Calculated properties

## AlB$_{3}$P$_{3}$As in Pm
DFT (r2SCAN) results
m$_{e}$*: 0.35 m_0

## LiAgIn$_{2}$Se$_{3}$Te in P1
vdW-DF-cx results
m$_{e}$*: 0.11 m_0

## InGa$_{3}$AlP$_{5}$ in R3m
DFT (PBEsol) results
m$_{e}$*: 0.12 m_0

## Cu$_{2}$ZnSiSe$_{2}$Te$_{2}$ in C2
mBEEF results
m$_{e}$*: 0.12 m_0

## InHfF$_{5}$ in Imm2
vdW-DF results
m$_{e}$*: 0.64 m_0

## In3Al3P5Sb in Cm
DFT (PBEsol) results
m$_{e}$*: 0.15 m_0

## GaAl$_{3}$As$_{3}$Sb in R3m
r2SCAN-L results
m$_{e}$*: 0.14 m_0

## InAl$_{3}$AsPSb$_{2}$ in Cm
DFT (r2SCAN) results
m$_{e}$*: 0.25 m_0

## Cs$_{3}$LiMoWO$_{8}$ in P3m1
AM05 results
m$_{e}$*: 2.86 m_0

## Mg$_{4}$Te$_{3}$O in P$\bar{4}$3m
DFT (r2SCAN) results
m$_{e}$*: 0.20 m_0

## Al$_{2}$Ga$_{3}$N$_{4}$P in Imm2
DFT (r2SCAN) results
m$_{e}$*: 0.23 m_0

## Cd$_{2}$Si$_{2}$PSbAs$_{2}$ in C2
r2SCAN+SOC results
m$_{e}$*: 0.12 m_0